Q: What does DFT-r2SCAN give for orthorhombic InGaAl10As12 [Amm2]?
A: The average nearest-neighbor distance around In (CN = 4) is 2.606 Å.

Task: estimate the SevenNet-l3i5+D3(BJ) (machine-learned potential) result for tetragonal InGe2NbO8 [I-4m2].
Answer: bulk modulus B 191 GPa

Task: estimate the rVV10 result for trigonal ScGe2SbTe5 [P3m1].
Answer: lattice parameter a 4.284 Å and c-axis length 17.28 Å

Q: What does optB88-vdW give for a (110) slab of zinc-blende cadmium(II) oxide (10.9 Å thick)?
A: The ionisation energy is 5.95 eV.

Q: What does PW91 give for a (001) slab of monoclinic PdSeS [P21/c] (5.7 Å thick) (remark: doubtful: it includes the strain energy of another functional's geometry)?
A: The surface energy per unit area is 0.51 J/m².

Task: estimate the rev-vdW-DF2 result for Se-site Cl (Cl_Se) (next to 3 Nb) in hexagonal MoNbSe4 [P-6m2] (doped with 25% chlorine) (remark: doubtful: the average over energy may be far from the value at the Fermi level itself, and can even change the other way).
Answer: near-Fermi-level density of states (DOS, window half-width ≈ 0.4 eV) 0.030 states/eV per atom

Task: estimate the DFT-PBE result for P substituting for O in delafossite PdCoO2 [R-3m] (1 in 14).
Answer: substitutional energy 2.83 eV

Task: estimate the PET-MAD-S 1.6+D3(BJ) (machine-learned potential) result for monoclinic Bi3SbTe6 [Cm].
Answer: V/N 34.5 Å^3/atom

Task: estimate the MACE-MPA-0 (machine-learned potential) result for trigonal W3TiSi2C6 [P31m].
Answer: V/N 11.9 Å^3/atom

Q: What does DFT-PBEsol give for a (001) slab of monoclinic OsSbS [P21/c] (11.6 Å thick)?
A: The average nearest-neighbour interatomic distance is 2.381 Å, the distance between the top and bottom atomic planes of the slab is 9.836 Å and the shortest nearest-neighbor distance is 2.249 Å.

Task: estimate the RPBE result for a neutral vacancy on the Zn sublattice (V_Zn) in orthorhombic Mg2ZnO3 [Immm] (in-plane biaxial strain of +1.5%, (001) orientation (pseudocubic {110}), 30-atom simulation cell, elemental phases as reference) (remark: doubtful: it includes the strain energy of another functional's geometry).
Answer: formation energy 4.30 eV

Task: estimate the HSEsol result for a (010) slab of monoclinic ordered GeS0.2Se0.4Te0.4 [Cm] (6.0 Å thick) (remark: doubtful: the cell's symmetry or starting geometry may have kept it from a lower structure).
Answer: calculated direct gap Eg,dir 1.024 eV

Q: What does DFT-r2SCAN give for orthorhombic Ta2TiC3 [Immm]?
A: The near-Fermi-level density of states (DOS, window half-width ≈ 0.2 eV) is 0.291 states/eV per atom.

Q: What does DFT-HSE06 give for the (001) surface of rutile HfO2 [P42/mnm] (9.6 Å film)?
A: The ionisation energy is 7.17 eV.

Q: What does DFT-r2SCAN give for a (100) slab of tetragonal ordered Sn0.6Ge0.4 [P4/mbm] (8.0 Å thick)?
A: The near-Fermi-level density of states (DOS, window half-width ≈ 0.2 eV) is 0.359 states/eV per atom.

Q: What does DFT-PBE give for zinc-blende AlP [F-43m]?
A: The formation energy from the elements is -0.63 eV per atom.
Experiment gives AlP (F-43m) a formation enthalpy of -166.5 kJ/mol (single crystal, 298 K).

Q: What does DFT-PBE give for a (11-20) slab of rhombohedral NiCoO2 [R-3m] (7.0 Å thick)?
A: The calculated band gap is 0.00 eV.

Task: estimate the DFT-PBEsol result for a (110) slab of NaCl-type tin antimonide (17.2 Å thick).
Answer: WF 4.44 eV

Q: What does PET-OMat-S (machine-learned potential) give for tetragonal Zr2CN [P4/mmm]?
A: The V/N is 12.6 Å^3/atom.

Q: What does DFT-PBEsol give for a (11-20) slab of rhombohedral ordered AlP0.5As0.5 [R3m] (15.8 Å thick)?
A: The surface energy per unit area is 0.89 J/m².

Task: estimate the MACE-MPA-0 (machine-learned potential) result for delafossite silver indium oxide [R-3m].
Answer: shear modulus (VRH average) 32.62 GPa, aggregate Young's modulus Y (VRH) 87.94 GPa, C11 134.9 GPa, C12 53.63 GPa, C13 67.80 GPa and C33 268.0 GPa

Task: estimate the DFT-r2SCAN result for monoclinic MgCd2Se3 [P21].
Answer: lattice parameter a 4.303 Å, lattice parameter b 6.995 Å and c-axis length 11.36 Å

Q: What does PET-OMat-S (machine-learned potential) give for Sn2SiGeS8 [C2]?
A: The bulk modulus B is 15 GPa.

Task: estimate the rev-vdW-DF2 result for Te-site Bi (Bi_Te) in hexagonal ordered W0.5Mo0.5SeTe [P-6m2] (1 in every 8 substituted).
Answer: substitutional energy 1.25 eV

Q: What does DFT-r2SCAN give for the (100) surface of In3Al2As2Sb3 [Imm2] (4.4 Å film)?
A: The calculated direct gap Eg,dir is 1.216 eV.

Q: What does DFT-PBEsol give for In3Al2As5 [Imm2]?
A: The V/N is 25.9 Å^3/atom.

Q: What does DFT (LDA) give for SnGe2Si3N8 [Pm]?
A: The alloy formation enthalpy from the Pm parent compounds Sn3Si3N8 and Ge3Si3N8 is 36.07 meV atom⁻¹.

Q: What does DFT-PBEsol give for Bi substituting for Nb (next to 2 C and 4 N) in Nb2WCN2 [Amm2] (1 in 10)?
A: The near-Fermi-level density of states (DOS, window half-width ≈ 0.4 eV) is 0.178 states/eV per atom.

Task: estimate the rVV10 result for WTe2 [Pmn21] (remark: doubtful: it includes the strain energy of another functional's geometry).
Answer: formation energy from the elements 0.05 eV per atom
In experiments on it, the formation enthalpy is -38 kJ/mol (single crystal, 298.15 K, fluorine combustion calorimetry).

Q: What does DFT-PBEsol give for a (11-20) slab of rhombohedral ordered Ga0.5In0.5P0.5Sb0.5 [R3m] (6.4 Å thick)?
A: The ionisation energy is 4.90 eV.

Task: estimate the DFT-PBE result for a neutral vacancy on the O sublattice (V_O) (next to 2 Hf and 1 Zr) in orthorhombic ordered Hf0.5Zr0.5O2 [Cmmm] (simulation box of 24 atoms).
Answer: average outward movement of the atoms coordinating the defect site -0.014 Å and maximum displacement of a host atom from its unrelaxed position 0.084 Å

Task: estimate the r2SCAN+rVV10 result for a sheet of 3R-niobium disulphide (3 layers thick).
Answer: WF 6.27 eV